DFT results

RhPd<sub>2</sub>Pt<sub>2</sub> (C2/m, No. 12) / rSCAN / density of states N(E) averaged over approximately E<sub>F</sub> ± 0.2 eV: 1.806 states/eV per atom
La<sub>2</sub>Ir<sub>4</sub>GeSi<sub>3</sub> (P-4m2, No. 115) / LAK (remark: doubtful) / density of states N(E) averaged over approximately E<sub>F</sub> ± 0.2 eV: 0.520 states/eV per atom